Computed values

Crystal & Space group & System & Theory & Remark & Result \\
\hline
LaNi2GeAs & P4/nmm & - & r²SCAN & - & relative increase in electrical resistivity with temperature at 300 K 0.35 % per K; resistivity ρ at T = 77 K 4.6 micro-ohm cm; 300 K resistivity of a 8 nm line along the most conductive of the three axes 37 micro-ohm cm; current-weighted carrier mean free path ℓ (300 K) 6.4 nm; τ$_{Drude}$ (300 K) 9.9 fs; κ$_{el}$ at 300 K from the Wiedemann–Franz relation 29 W/m·K \\
CaO$_{6}$TeZn$_{2}$ & R3 & - & r²SCAN & signs depend on the cell's orientation & piezo constant e11 -0.55 C m⁻²; piezo constant e14 -0.15 C m⁻²; piezo constant e15 0.40 C m⁻²; piezo constant e22 -0.05 C m⁻²; piezo constant e31 1.46 C m⁻²; piezo constant e33 1.28 C m⁻² \\
Gd3Y5O12 & P1 & - & r2SCAN and HSE06 & - & vibrational frequency with the highest IR intensity 349 cm^-1; IR intensity of the most intense mode 1850 km/mol; sum of IR intensities 16742 km/mol; maximum polar-mode LO frequency ω$_{LO}$ 617 cm^-1 \\
Be$_{2}$CuGaSe$_{4}$ & I$\bar{4}$2m & at 300 K & r²SCAN & - & lattice contribution to the thermal conductivity 17 W/m·K; lattice thermal conductivity without isotope scattering 18 W/m·K; phonon thermal conductivity for a grain size of 100 nm 7.0 W/m·K; phonon thermal diffusivity D$_{ph}$ 9.0 mm²/s; isochoric heat capacity per unit volume 1.88 MJ/(m³ K); heat-capacity-weighted relative anharmonic linewidth (% of phonon frequency) 0.87 \\